Simulation summary

With r²SCAN, we obtain for As1 B3 P1 Sb1 in P3m1 ((0001) biaxial strain, ε = -2.25%) (remark: without LO-TO splitting) a highest phonon wavenumber at q = 0 (without LO–TO splitting) of 802 1/cm.
With PET-OMAD-S (machine-learned potential), we obtain for Rh1 Si2 Y2 in P4/mbm (remark: without LO-TO splitting) a highest phonon wavenumber at q = 0 (without LO–TO splitting) of 387 1/cm.